Simulation summary

Stillinger-Weber (force field) run on ordered Hg0.4Zn0.6S (space group R3m, no. 160), [11-20] axis strained uniaxially by +1% finished: softest optical mode frequency at q = 0 (negative if unstable) = 33.77 cm^-1
HSE06 hybrid DFT run on Ti4Cu3Hg (space group I4/mmm, no. 139) finished: volume per atom = 15 Å3/atom